{"formula": "C3 N4 Nb5 V2", "sg": "Imm2", "xc": "PBE", "remark": "doubtful: it includes the strain energy of another functional's geometry", "formation energy from the elements [eV atom⁻¹]": -0.91}
{"formula": "PbTiO3", "sg": "P4mm", "case": "+1.2% biaxial strain in the (001) plane", "xc": "LDA", "strain-induced change in total energy [meV atom⁻¹]": 2.638, "average in-plane stress (tensile positive) [GPa]": 3.093}